Simulation summary

Ordered P-for-N substitution (1 per 8 N sites) in AlN (P63mc, no. 186) (wurtzite, charge-neutral Al8N7P supercell, space group P3m1, uniaxial tension along [0001], other stress components relaxed) was studied in r²SCAN, where its Cauchy stress at 1% tensile strain equals 3.04 GPa, its Cauchy stress at 2.5% tensile strain equals 7.66 GPa, its Cauchy stress at 5% tensile strain equals 15.2 GPa, its Cauchy stress at 7.5% tensile strain equals 22.2 GPa, its Cauchy stress at 10% tensile strain equals 27.8 GPa and its Cauchy stress at 11.2% tensile strain equals 29.8 GPa.
the decomposition of surface-bound CH2C(CH2)CH2O to surface-bound CH2C(CH)CH2O and hydrogen adatom on Ru(10-15) was studied in rev-vdW-DF2 (remark: this method missed its lab check), where its transition-state energy relative to the adsorbed reactant equals 0.64 eV.
Within scalar-relativistic r²SCAN, an isolated pair of neutral Li and Hg atoms (lowest electronic state found) is found to have an energy of the second-lowest electron configuration found relative to the lowest at r = 0.4 Å of 0.33 eV, an energy of the second-lowest electron configuration found relative to the lowest at r = 0.45 Å of 0.46 eV, an energy of the second-lowest electron configuration found relative to the lowest at r = 0.5 Å of 0.49 eV, an energy of the second-lowest electron configuration found relative to the lowest at r = 0.6 Å of 0.48 eV, an energy of the second-lowest electron configuration found relative to the lowest at r = 0.7 Å of 0.54 eV and an energy of the second-lowest electron configuration found relative to the lowest at r = 0.8 Å of 0.78 eV.
Within HSE06 on r²SCAN geometries, a Ga atom (bonded to 5 O at 1.88 to 2.02 Å) in amorphous indium gallium zinc oxide with an atomic ratio of In:Ga:Zn = 2:2:1 (defect-free, melt-quenched sample 5) (remark: such values missed their lab check; a learned potential made the glass) is found to have a ⁷¹Ga quadrupole coupling C_Q (eQV_zz/h) of -11.1 MHz.
Within HISS, a Si dangling bond (backed by two N and one O) with added Br near the interface of SiO2 on Si3N4 (0.7 angstroms inside the Si3N4 (amorphous) from interface 2) (remark: one site in one model; its depth differs with its charge; the site was built around H, so may be tight; a lower structure may be missing; not checked against measurements) is found to have a Br binding energy with E_F at the valence band edge of a-Si3N4 (free-atom reference, positive = bound) of 0.82 eV.
Within HSE06, interstitial Ni in GeSi3 (P-4m2) (an ordered alloy, with the pure elements as reservoirs) (remark: a lower state may be missing; a hybrid suits this metal reservoir poorly; not checked against measurements) is found to have a formation energy with the Fermi level at midgap of 0.72 eV, a defect charge state q (E_F at midgap) of 0.00 e and a charge-state 0 formation energy (E_F at the VB maximum) of 0.72 eV.
Within HSE06, N_i diffusion in InGaZnO4 (P2/m, no. 10) (with its cations ordered, path: the lowest for long-range travel along one line, charge -1) (remark: not checked against measurements) is found to have a migration energy of 1.36 eV.
Within r²SCAN-D4/SMD//B3LYP-D4, the SiF2-Si + HF reaction in water (Si–Si cleavage, (100)-like edge of the H-capped Si10 cage) (3 added explicit waters, c(etchant) = 1 mol/L, along the associative path) (remark: this method missed its lab check) is found to have a ΔG(separated reactants → reactant complex) at 25 °C of 31.8 kJ/mol, a Gibbs free energy change for forming the intermediate adduct from the separated reactants at 25 °C of 19.9 kJ/mol, a second transition-state free energy at 25 °C for silicon–silicon bond cleavage with 2 hydrogen transfers, referenced to infinitely separated reactants of 53.6 kJ/mol and a Gibbs free energy of the product complex relative to the separated reactants at 25 °C of -72.2 kJ/mol.
BaRu3Sn6 (Cmcm, no. 63) (r2SCAN cell and atomic positions, with b > a > c) was studied in r²SCAN, where its Fermi velocity averaged over the Fermi surface equals 4.26 ×10⁵ m/s.
Within r²SCAN with semicore states, an O atom (bonded to 3 In and 1 Zn at 2.10 to 2.33 Å) in amorphous indium gallium zinc oxide with an atomic ratio of In:Ga:Zn = 5:1:3 (defect-free, melt-quenched sample 4) (remark: such values missed their lab check; a learned potential made the glass) is found to have an oxygen-17 quadrupolar coupling C_Q of -2.01 MHz.
gaseous SiH(vinyl) (name: hydrido(vinyl)silicon) was studied in r²SCAN-D4//ωB97X-D3(BJ) (remark: not checked against measurements), where its first vertical ionization energy equals 8.41 eV, its IP_ad equals 7.97 eV, its electron affinity at the fixed neutral geometry equals 1.17 eV, its adiabatic electron affinity (EA_a) equals 1.29 eV and its vertical photodetachment energy of the anion equals 1.30 eV.
L12 TaIr3 (Pm-3m, no. 221) (geometry optimized at the r²SCAN level) was studied in HSE06 + Boltzmann transport with a constant mean free path (remark: not checked against measurements), where its orbital contribution to the transverse MR ratio (3-axis avg., B·λ = 100 T·nm) equals 0.32 %, its orbital contribution to the transverse MR ratio (3-axis avg., B·λ = 1000 T·nm) equals 22 %, its ordinary (orbital) longitudinal magnetoresistance averaged over three axes at a field–mean-free-path product of 100 T nm equals 0.054 % and its ordinary (orbital) longitudinal magnetoresistance averaged over three axes at a field–mean-free-path product of 1000 T nm equals 0.84 %.
Within r²SCAN, slip by 1/3[1-100] on the (0001) plane in BeO (P63mc, no. 186) (glide set, ε_⊥ = +3% (tension positive), work against the corresponding fixed normal stress included) is found to have a Burgers vector magnitude of the slip of 1.554 Å.
Within PBE0-D3(BJ)//ωB97X-D3(BJ), gaseous CoOCl2 (name: dichlorooxocobalt) is found to have an E(sextet) − E(quartet) of 0.29 eV.
a Ga dangling bond (backed by three N) near the interface of Al2O3 on Al0.25Ga0.75N(0001) (0.9 Å into the Al0.25Ga0.75N from interface 1, the Ga face, (0001), of Al0.25Ga0.75N against Al2O3, total charge 0, reaction: Ga-H + H2O → Ga-OH + H2) was studied in HSE06 (remark: one path at one site in one model; the products have a lower arrangement; not checked against measurements), where its product-state energy referenced to the isolated neutral passivated defect and gaseous H2O equals 0.68 eV.
The reaction toluidine → toluidine* (which only swaps a proton with the surface; toluidine = p-toluidine) on a-HfO2 slab with 6.7 surface OH per nm² (1.19 nm² slab cell, gas phase at 10 Pa) was studied in transition-state theory on ωB97M-V//r²SCAN+rVV10 (remark: r2SCAN+rVV10 missed its lab check on sticking probabilities; one patch of a glass that a learned potential made; other bonds change too; the product can fall back, so it assumes a further step that takes 1 s; the step only swaps a proton, and leaves the molecule whole), where its log10 of the site-normalised net rate (s⁻¹) at 150 °C, parallel reactions not considered equals -1.5, its log10 of the site-normalised net rate (s⁻¹) at 250 °C, parallel reactions not considered equals -0.2, its log10 of the site-normalised net rate (s⁻¹) at 350 °C, parallel reactions not considered equals -2.1 and its log10 of the site-normalised net rate (s⁻¹) at 450 °C, parallel reactions not considered equals -3.8.
gaseous RhClBr (name: bromochlororhodium) was studied in PBE0-D3(BJ)//ωB97X-D3(BJ) (remark: not checked against measurements; a ground state's spin is unsure), where its IP_ad equals 9.81 eV.
GaCl3 adsorbed on a full inhibitor layer of (dimethylamino)trimethylsilane (bound by SiMe3(NMe2) + H* → SiC3H9* + C2H7N; 2.7 per nm²), less one molecule per cell, on amorphous Al2O3 with 7.2 OH per nm² (1.11 nm² cell) was studied in HSE06-D3(BJ)//r²SCAN+rVV10 (remark: not checked against measurements; one patch of a glass that a learned potential made; the slab has a lower form), where its molecular ΔE_ads (negative for binding) equals -2.27 eV.
Within rev-vdW-DF2, Ni substituting for one Si atom at a depth of 4.5 Å in Si-terminated CoSi2(111) is found to have a z(Ni) − z(top atoms of clean surface) of -4.53 Å, an off-site displacement of Ni of 0.00 Å, a d_min(Ni–Co) of 2.32 Å, a d_min(Ni–Si) of 2.66 Å, a QTAIM charge of Ni of -0.02 e and a Δr_max (host atoms) of 0.03 Å.
Within harmonic transition-state theory on optB88-vdW//rev-vdW-DF2, the reaction Si(CH3)(OCH(CH2N(CH3)2)(CH3))* → SiOCH(CH2N(CH3)2)(CH3)* + CH3* on Cu(111) (remark: the same calculation in rev-vdW-DF2 missed its lab check on barriers) is found to have a log10 of the forward rate constant in s⁻¹ at 200 °C of -2.8, a log10 of the forward rate constant in s⁻¹ at 300 °C of -0.1, a log10 of the forward rate constant in s⁻¹ at 400 °C of 1.8 and a base-10 logarithm of the per-site reverse rate constant in s⁻¹ at 300 °C and unit coverages of 10.0.
Mn on In's site in bixbyite In2O3 (Ia-3) (charge 0, spin 2, on the In site with 6 O at a mean 2.19 Å, about C2 symmetry, nucleus: Mn with 6 O at 1.93 to 2.30 Å, part of the defect and with the most spin) was studied in HSE06 (remark: transition-metal guests' couplings missed their lab check; the orbital term is left out, and may be large), where its ⁵⁵Mn principal hyperfine coupling constant of smallest magnitude equals -43.1 MHz, its ⁵⁵Mn principal HFCC A_ii (intermediate in magnitude) equals -129 MHz, its ⁵⁵Mn hyperfine matrix eigenvalue with the largest absolute value equals -130 MHz and its core-polarization (CP) term of the ⁵⁵Mn isotropic HFCC equals -250 MHz.
Ta(CH3)Cl* → Ta(CH3)* + Cl* on the Al-terminated Al3Ta(110) surface was studied in rev-vdW-DF2 (remark: this method puts whole depositions too far uphill), where its ΔE of reaction with adsorbates at infinite separation equals 0.67 eV.
the gas-phase ion-pair formation e⁻ + GeMe(OH)2 → GeMe(OH)⁺ + OH⁻ + e⁻ was studied in PBE0-D3(BJ)//ωB97X-D3(BJ) (remark: not checked against measurements), where its thermodynamic energy threshold E_thr at 0 K equals 9.50 eV.
An O atom (bonded to 1 In, 1 Ga and 1 Zn; 2.06 Å from the defect) at interstitial H (charge +1; as a hydroxyl; nearest metals Zn at 2.3 Å, Zn at 2.4 Å, Zn at 2.4 Å, In at 2.5 Å and Ga at 3.0 Å) in amorphous indium gallium zinc oxide with an atomic ratio of In:Ga:Zn = 4:2:3 was studied in LAK on r²SCAN geometries (remark: such values missed their lab check; a learned potential made the glass), where its oxygen-17 quadrupolar coupling C_Q equals 4.24 MHz.
Within DD-PBE0 on HSE06 geometries, P replacing Si complexed with a vacant Si site (PSi–VSi) in alpha-quartz SiO2 (charge 0, spin 1/2, about C1 symmetry, nucleus: Si with 4 O at 1.60 to 1.69 Å, 2.44 Å from the atom with the most spin) is found to have an atomic spin population (Voronoi partitioning) of 0.004 electrons.
Within HSE06, N on O's site in amorphous In-Ga-Zn oxide (In:Ga:Zn = 1:2:1) (at an O site originally bonded to Zn at 1.99 Å, In at 2.16 Å, Ga at 2.18 Å, In at 2.23 Å, Fermi level at the conduction band minimum, against ½N2 and ½O2) (remark: a learned potential made the glass; not checked against measurements, and a related check on crystals missed; a single hole may be bound too weakly; one site in one model) is found to have an E_f (q = 0) of 4.53 eV.
Within r²SCAN-D4//ωB97X-D3(BJ), an intermediate of the gas-phase ligand exchange Ir(acac)(CO)2 + SiH2Cl2 → IrCl(CO)2 + SiH2ClOC(CH3)(CHC(CH3)(O)) (singlet, with both the old and the new bonds; acac: acetylacetonate) (remark: not checked against measurements) is found to have a relative enthalpy ΔH at 298 K (isolated reactants taken as zero) of 86.4 kJ/mol.
Within r²SCAN ΔSCF on r²SCAN+rVV10 geometries, an Al atom (in C4H10Al; bonded to 2 C, and to 3 Co of the surface) of reacted AlEt3 (split into C4H10Al (on Co) and C2H5 (on Co)) on uncovered (0001) face of cobalt (1.19 nm⁻² coverage) (remark: not checked against measurements; other products may be lower) is found to have a core-level Al 2p3/2 binding-energy shift (relative to Al bonded to 3 C in gaseous AlEt3, after adding the adsorbate-free surface's work function) of -1.71 eV, an initial-state part of the Al 2p3/2 shift (relative to Al bonded to 3 C in gaseous AlEt3, after adding the adsorbate-free surface's work function) of 1.33 eV and a final-state (screening) part of the Al 2p3/2 shift (relative to Al bonded to 3 C in gaseous AlEt3, after adding the adsorbate-free surface's work function) of -3.04 eV.
Within r²SCAN, wurtzite GaN with Zn on 16.7% of the cation sites and Ti on 16.7% of the cation sites ((0001) film at +2% biaxial strain, one quasi-random Ga32Zn8Ti8N48 cell, single domain) (remark: not checked against measurements) is found to have a stiffness coefficient C11 of 285 GPa, a stiffness coefficient C12 of 110 GPa, a stiffness coefficient C13 of 101 GPa, a stiffness coefficient C33 of 277 GPa and a stiffness coefficient C44 of 85 GPa.
the gas-phase bond fission of RuHCl3 yielding RuHCl2 + Cl was studied in CCSD(T)//ωB97X-D3(BJ) (remark: not checked against measurements; some of this molecule's thresholds have a large triples correction; a ground state's spin is unsure), where its bond dissociation energy at 0 K equals 2.43 eV.
Within r²SCAN ΔSCF, an O atom (bonded to 4 Hf at 2.18 to 2.33 Å; 2.2 Å from the defect's centre; 4.6 Å into the amorphous HfO2 from the electrode's outer plane) at an O vacancy (3.3 Å into the amorphous HfO2 from the electrode's outer plane) in a stack of amorphous HfO2 between Ru(0001) electrodes (remark: atoms' shifts narrowly missed their lab check; one small model of the interface; the stack has a lower, rebuilt form; the shift's zero is unsure by a few tenths of an eV) is found to have an O 1s core-level shift relative to the mean binding energy 3 to 5.5 Å from the metal in defect-free amorphous HfO2 of 0.79 eV.
ZrAl3-type Pd3Tl (I4/mmm) (r2SCAN structure) was studied in PBEsol + Boltzmann transport with a constant relaxation time (remark: the same calculation in r2SCAN missed its lab check on Hall coefficients for a constant mean free path), where its weak-field ordinary Hall coefficient at 295 K with the magnetic field along the a axis equals 18.1 ×10⁻¹⁰ m³/C, its ordinary Hall coefficient R_0 in the low-field limit (T = 295 K, H ∥ c, negative for electrons) equals -5.82 ×10⁻¹⁰ m³/C and its low-field ordinary Hall constant at 295 K, averaged over field directions (positive if hole-like) equals 10.1 ×10⁻¹⁰ m³/C.